DFT results

Compound	Case	Theory	Result
nonpolar orthorhombic Pbcn polymorph of HfO2 in which Gd occupies 12.5% of the metal positions and F occupies 6.25% of the anion positions	fully relaxed, single Hf28Gd4O60F4 SQS	r2SCAN+rVV10	mean Bader charge of Gd 2.25 e; mean Bader charge of Hf 2.73 e; mean Bader charge of O -1.37 e; mean Bader charge of F -0.82 e
antipolar orthorhombic Pbca HfO2 with a gadolinium cation fraction of 6.25% and a compensating oxygen-vacancy concentration of 1.56% of O sites	epitaxially strained to the (111) plane of the polar phase at +1% biaxial strain, in its own lowest-energy orientation, single Hf30Gd2O63 SQS	r2SCAN+rVV10	mean Bader charge of Gd 2.22 e; mean Bader charge of Hf 2.73 e; mean Bader charge of O -1.37 e